When an adatom of Se on free-standing monolayer WSe2 (2H) under 2% biaxial compression is calculated with HSE06, the equilibrium charge state at midgap is 0.00 e and the sole stable charge state is 0.00 e. When substitutional defect Pt_Mo in an unsupported 2H-MoTe2 sheet one monolayer thick is calculated with dielectric-dependent range-separated hybrid r2SCAN (remark: a charge is only barely stable), the equilibrium charge state at midgap is 0.00 e, the maximum stable charge state is 2 e and the q_min (stable charge states) is -2 e. We ran r2SCAN+rVV10 on V_Pt in free-standing monolayer 1T-PtSe2 and found that its equilibrium charge state at midgap is 0.00 e. When a vacancy of S beside a vacancy of S in the same plane in free-standing monolayer 2H-MoS2 is calculated with rev-vdW-DF2, the equilibrium charge state at midgap is 0.00 e. When substitutional defect Br_S in an unsupported 2H-WS2 sheet one monolayer thick is calculated with rev-vdW-DF2 (remark: a further charge may be stable), the equilibrium charge state at midgap is 1 e. When Au adatom on free-standing monolayer 2H-WTe2 is calculated with r2SCAN+rVV10 (remark: a further charge may be stable), the equilibrium charge state at midgap is 0.00 e. When B atom occupying the N lattice site of a freestanding h-BN single layer is calculated with dielectric-dependent range-separated hybrid r2SCAN, the equilibrium charge state at midgap is 0.00 e, the maximum stable charge state is 1 e and the q_min (stable charge states) is -1 e. We ran HSE06 on substrate-free 1L-InSe with one adsorbed Hf atom and found that its equilibrium charge state at midgap is 0.00 e, its maximum stable charge state is 2 e and its q_min (stable charge states) is 0.00 e. When Mo on W's site in free-standing monolayer WSSe (Janus 2H) is calculated with rev-vdW-DF2, the equilibrium charge state at midgap is 0.00 e. We ran dielectric-dependent range-separated hybrid r2SCAN on interstitial B inside the layer in free-standing monolayer 2H-MoSe2 and found that its equilibrium charge state at midgap is 0.00 e, its maximum stable charge state is 1 e and its q_min (stable charge states) is -1 e.